Calculations on one Kr atom in amorphous phase of MgAl₂O₄ (min.-energy site, 1 cell, d(center–nearest atom) = 2.12 Å in pristine glass, min. contact d(Kr···O) = 2.61 Å) with PBE0-D3(BJ) on r2SCAN+rVV10 geometries (remark: not checked against measurements; a learned potential made the glass; bonds of the glass change) yield an E_sol (vs. free gas, < 0 if bound) of 1.97 eV.

With r2SCAN+rVV10//rev-vdW-DF2, we obtain for CH₃* → CH₂* + H* on Rh(100) (remark: the same calculation in rev-vdW-DF2 missed its lab check) a barrier height from the adsorbed reactant to the transition state of 0.34 eV.

Calculations on the Si-H bond of Si(SiH₃)(OH)₂-H, a model cluster for silicon, oxidized by aqueous H₂O₂ in the presence of NH₃ (stepwise oxidation by 1 molar preassociated etchant with 3 added explicit waters) with ωB97M-V/C-PCM//B3LYP-D4 (remark: this method missed its lab check) yield a free energy of activation ΔG_act (25 °C, max. rise from reactants or any prior minimum) of 79.7 kJ mol⁻¹ and a log10 k (Eyring, per bond, k in s⁻¹, 25 °C, 1 M preassociated etchant) of -1.2.

With RPBE at r2SCAN's lattice, we obtain for Ga on Al's site next to N on O's site in α-Al2O3 (space group R-3c) (charge +2, C1 symmetry) a N–O bond length at the defect of 1.498 Å.

With DFT (PBEsol), we obtain for the antipolar Pbca phase of Hf₀.₇₅Zr₀.₂₅O₂ with Ca substituted on 6.25% of the cation sites and 3.12% of the O sites vacant for charge compensation (fully relaxed, single Hf₂₃Zr₇Ca₂O₆₂ SQS) (remark: not checked against measurements) a shortest axis of the pseudocubic unit cell of 4.999 Å, a middle pseudocubic lattice parameter of 5.090 Å and a largest of the three pseudocubic cell lengths of 5.242 Å.

Calculations on a Ga atom (bonded to 4 O; 3.28 Å from the defect) at an O vacancy (charge 0; the missing O was bonded to 2 In and 1 Ga; nearest metals In at 1.6 Å, Ga at 1.8 Å, In at 2.7 Å, Ga at 3.0 Å and Ga at 3.3 Å) in a-In-Ga-O (cation ratio In:Ga = 1:2) with r2SCAN meta-GGA (remark: not checked against measurements; a learned potential made the glass; with the core hole its sign may differ) yield a Ga 1s binding energy shift in the initial-state approximation, relative to the Ga mean in the pristine film of 0.18 eV and an initial-state gallium 1s core-electron binding energy minus that of the same atom without the defect of -0.17 eV.

Calculations on a Ga atom (bonded to 4 O at 1.82 to 1.96 Å) in amorphous In-Ga-Zn oxide (In:Ga:Zn = 1:4:1) (defect-free, quenched sample 7) with r2SCAN meta-GGA (remark: such values missed their lab check; a learned potential made the glass) yield a NQCC C_Q for Ga-71 of -25.7 MHz and an EFG asymmetry parameter η of 0.66.

Calculations on Y substituting for La in A-La₂O₃ (charge +1, spin 1/2, about C1 symmetry, nucleus: La with 7 O at 2.30 to 2.85 Å, 2.85 Å from the atom with the most spin) with DD-PBE0 on HSE06 geometries yield a spin density integrated over the atom's Voronoi cell of 0.002 electrons.

With ωB97M-V/SMD//B3LYP-D4 with no outer waters, we obtain for aqueous-phase [Ni(CH₂N₅)₂(OH)(H₂O)₃]− (octahedral, triplet, ligand bound by 2 ring N; ligand, in any protonation state: 5-aminotetrazolate) (remark: a species may have a lower form) a HOMO energy level (E_HOMO) of -8.470 eV, an energy of the lowest unoccupied molecular orbital (which may be diffuse) of 0.801 eV, a gas-to-solution transfer energy (continuum solvent model) of -276.2 kJ mol⁻¹ and an electric dipole moment μ (centre-of-mass origin) of 5.93 D.

Calculations on the reaction MoO2Cl2* → MoO2Cl* + Cl* on Mo(110) precovered with 3.6 C2H5 per nm² (1.12 nm² cell) with rev-vdW-DF2 (remark: this method missed its lab check on clean surfaces' barriers; the layer rearranges into a higher form than its reference, and a lower one may exist; it may split as it lands; no saddle, and the path may rise further) yield a proposed-path barrier height above the adsorbed initial state of 0.28 eV.

Calculations on interstitial-type H defect near the interface of a monoclinic HfO₂(001) layer on non-crystalline SiO₂ (on the a-SiO₂ side, 0.2 Å from interface 2, bonds: 1 O at charge +2, 1 Hf and 1 Si at charge -1) with HISS (remark: one site in one model; includes a wider rearrangement of the stack; its rebonding leaves an atom further out short of a bond; the H stays a proton, with its electrons on the stack's own atoms; the same calculation in HSE06 missed its lab check) yield a U_eff (q = +1) of 5.25 eV and a U_eff (q = 0) of -1.05 eV.

With r2SCAN on HSE06 geometries, we obtain for the F-Ti pair (F_{O}–Ti_{Zr}) in m-ZrO₂ (charge 0, spin 1/2, on the O site with 3 Zr at a mean 2.09 Å, about C1 symmetry, nucleus: Zr with 7 O at 2.06 to 2.29 Å, 3.38 Å from the atom with the most spin) (remark: not checked against measurements) a quadrupole interaction constant eQV_zz/h for zirconium-91 of -20.7 MHz.

Calculations on an O atom (in CH3O; bonded to C, and to Ti of the surface; accepting an H bond from O) of the adsorbed product of the step OH* + MeOH → OMe* + H2O on hydroxylated anatase TiO₂(001) slab with 4.7 terminally bound OH per nm² of surface (coverage = 0.78/nm2) with r2SCAN ΔSCF on r2SCAN+rVV10 geometries (remark: not checked against measurements; the real surface's full reconstruction is left out; the product may have lower forms) yield an O 1s XPS chemical shift referenced to gaseous methanol (O bonded to H and C) of -2.13 eV, an initial-state part of the O 1s shift (relative to O bonded to H and C in gaseous MeOH) of 1.12 eV and a final-state (screening) part of the O 1s shift (relative to O bonded to H and C in gaseous MeOH) of -3.25 eV.

With binary-encounter-Bethe (BEB) theory on G0W0 levels//ωB97X-D3(BJ), we obtain for gaseous HCOF (name: formyl fluoride) (remark: this method missed its lab check) a total electron-impact ionization cross section at the peak of 4.52 Å².

With r2SCAN+rVV10, we obtain for a neutral Sb atom on N's site in clean AlN(0001)-2×2 with Al adatoms (1.00 nm² cell) (remark: includes a rearrangement of the surface; its k-points omit Γ, so the gap may be too wide) a highest occupied level of the slab (with Sb in the sixth atomic layer, relative to vacuum) of -4.45 eV and a lowest unoccupied level of the slab (with Sb in the sixth atomic layer, relative to vacuum) of -3.00 eV.

With LAK on r2SCAN geometries, we obtain for an O atom (neighbours In at 2.14 Å (which has 5 O), In at 2.23 Å (6 O), In at 2.30 Å (6 O), In at 2.33 Å (4 O); 2.84 Å from the defect) at an O vacancy with one H 3.3 Å away (charge 0; as H on metal; the missing O was bonded to 1 In and 2 Zn; the metals nearest to the vacant site are In at 2.0 Å, In at 2.0 Å, In at 2.6 Å, In at 2.7 Å and In at 3.8 Å) in a-In-Zn-O (cation ratio In:Zn = 2:1) (remark: a learned potential made the glass; it may ionize in a larger cell; this form is never the stable one in HSE06) a s-projected atomic spin population (PAW sphere) of 0.006 electrons and a p spin population ρ_p inside the atom's PAW sphere of 0.050 electrons.